First-principles data

crystal; case; method; remark; quadrupole coupling C_Q of ⁶⁷Zn [MHz]
reduced-density amorphous InGaZnO4 (ρ = 5.24 g cm⁻³); Zn atom (bonded to 4 O at 1.90 to 2.14 Å), undefected host, quenched structure no. 7; r2SCAN with semicore states; "such values missed their lab check; a learned potential made the glass"; -23.9